Computed values

Task: estimate the DFT (PBEsol) result for Au substituting for Mg (site 2 of 2) in Mg2Cd3Zn3O8 (P3m1) (16.7% Au).
Answer: M$_{tot}$ per cell 1.069 μ_B and max. atomic spin moment m$_{s}$ 0.467 μ_B